Computed values

tetragonal ZrNbAu (#129) by DFT (r2SCAN) -> smallest niobium–niobium separation d_min 2.85 angstrom, first-neighbor distance r(Zr–Au) 2.87 angstrom
Tm6TeO12 (R-3) by r2SCAN shifted to the HSE06 gap -> refractive index perpendicular to the c axis at 589 nm 1.94, refractive index along the c axis at 589 nm 1.92
monoclinic Ag₂Mg₂TeO₆ (#12) by DFT (r2SCAN) -> electron effective mass 0.54 mₑ
tetragonal Zr₁₀WSb₅ (#97) by DFT (r2SCAN) -> CIELAB lightness 76, CIELAB red-green coordinate a* 1, CIELAB b* 4, chroma in the CIE L*a*b* colour space 4
Ir3PdAl4 (P4/mmm) by DFT (r2SCAN) -> density of electronic states at ε_F 0.27 per eV per atom
triclinic CsNaFe₉(PO₄)₆F₂ (#2) by r2SCAN+U -> n(Cs 5p) per atom summed over filled states 6.0, mean energy of the filled cesium 5p states measured from the valence band edge -8.01 eV, n(Fe 3d) per atom summed over filled states 6.2, mean energy of the filled iron 3d states measured from the valence band edge -3.64 eV, n(P 3p) per atom summed over filled states 1.0, mean energy of the filled phosphorus 3p states measured from the valence band edge -7.18 eV
LiRuO2 (Pnnm) by DFT (r2SCAN) -> average partial charge on lithium by Bader partitioning 0.89 e, average partial charge on ruthenium by Bader partitioning 1.42 e, average partial charge on oxygen by Bader partitioning -1.16 e
triclinic CsHg₂PuCl₈ (#2) by r2SCAN+rVV10 -> spacing between the uppermost valence band and the next one of like spin 0.16 eV, energy distance to the opposite-spin VBM 2.15 eV
ZrNbGe (Pnma) by DFT (r2SCAN) -> density of electronic states at ε_F 0.51 per eV per atom
trigonal PbMnVCl₆ (#163) by r2SCAN+U+rVV10 -> theoretical electronic band gap 2.67 eV
tetragonal CaIr₄Ge₂ (#136) by DFT (r2SCAN) -> partial DOS of Ca 3d states at E_F per eV and Ca atom 0.096, partial DOS of Ir 5d states at E_F per eV and Ir atom 0.47, partial DOS of Ge 4s states at E_F per eV and Ge atom 0.024, partial DOS of Ge 4p states at E_F per eV and Ge atom 0.13
orthorhombic La₄Co₂Ag (#63) by DFT (r2SCAN) -> optical reflectivity R at 450 nm 52 %, optical reflectivity R at 550 nm 56 %, optical reflectivity R at 633 nm 60 %, optical reflectivity R at 650 nm 60 %
tetragonal TiTa₃Nb₄ (#123) by DFT (r2SCAN) -> shear modulus G 38.7 GPa, modulus of elasticity in tension 108 GPa, Poisson's ratio 0.39, ρ_calc 11.1 g/cc, inverse volume compressibility 169 GPa, A^U 0.12
orthorhombic MgRuZn (#74) by DFT (r2SCAN) -> optical reflectivity R at 450 nm 49 %, optical reflectivity R at 550 nm 57 %, optical reflectivity R at 633 nm 55 %, optical reflectivity R at 650 nm 53 %
beta-AgCuPO₄ by DFT (r2SCAN) -> first-neighbor distance r(P–O) 1.53 angstrom, first-neighbor distance r(Cu–O) 1.91 angstrom, first-neighbor distance r(Ag–O) 2.32 angstrom
monoclinic LaNi₃P₂ (#12) by DFT (r2SCAN) -> zz component of the La electric-field-gradient tensor in its principal axis system -4.32 ×10²¹ V/m², (V_xx − V_yy)/V_zz at the La site 0.07, magnitude of the La quadrupole coupling constant 21.5 MHz, highest La NQR frequency 4.61 MHz